## Mg2Ta7H11 (Cm)
r²SCAN results
crystallographic density Dx: 11.60 g/cm3
formation energy with respect to competing phases: 24 meV/atom
cohesive energy (E_coh): 4.44 eV atom⁻¹
total DOS at the Fermi energy: 0.17 per eV per atom

## chalcopyrite magnesium silicon arsenide
GGA-PBE results
crystallographic density Dx: 3.49 g/cm3
formation energy with respect to competing phases: 1 meV/atom
cohesive energy (E_coh): 3.32 eV atom⁻¹

## OsOF3 (Cc)
r²SCAN results
crystallographic density Dx: 6.96 g/cm3
formation energy with respect to competing phases: 17 meV/atom
cohesive energy (E_coh): 4.46 eV atom⁻¹

## In₂ZnPtMg₂ (F222)
GGA-PBE results
crystallographic density Dx: 7.42 g/cm3
formation energy with respect to competing phases: 28 meV/atom
cohesive energy (E_coh): 2.71 eV atom⁻¹
total DOS at the Fermi energy: 0.32 per eV per atom

## USrRa₄O₈ (C2)
r²SCAN results
crystallographic density Dx: 7.97 g/cm3
formation energy with respect to competing phases: 13 meV/atom
cohesive energy (E_coh): 5.62 eV atom⁻¹

## ReK₃H₆ (Fm3̄m)
r2SCAN+rVV10 results
crystallographic density Dx: 3.38 g/cm3
cohesive energy (E_coh): 2.61 eV atom⁻¹

## tantalum pentaiodide (TaI₅) (C2/m)
r2SCAN+rVV10 results
crystallographic density Dx: 5.81 g/cm3
formation energy with respect to competing phases: -88 meV/atom
cohesive energy (E_coh): 3.13 eV atom⁻¹
measured: TaI5 (hexagonal): density = 5.8 g/cm³ (298 K)

## Au₃CsSe₂ (P3̄m1)
GGA-PBE results
crystallographic density Dx: 7.06 g/cm3
formation energy with respect to competing phases: -39 meV/atom
cohesive energy (E_coh): 3.01 eV atom⁻¹

## Mn2GeRuO6 (R3)
r2SCAN+U results
crystallographic density Dx: 5.87 g/cm3
formation energy with respect to competing phases: 32 meV/atom

## PdBa₂Br₂ (P3̄m1)
optB86b-vdW results
crystallographic density Dx: 4.98 g/cm3
formation energy with respect to competing phases: 174 meV/atom

## K2CaSe2 (P-3m1)
r2SCAN+rVV10 results
crystallographic density Dx: 2.98 g/cm3
formation energy with respect to competing phases: 150 meV/atom
cohesive energy (E_coh): 3.45 eV atom⁻¹

## Ni₃Re₂Ge (P3̄m1)
r²SCAN results
crystallographic density Dx: 13.61 g/cm3
cohesive energy (E_coh): 5.45 eV atom⁻¹
total DOS at the Fermi energy: 0.82 per eV per atom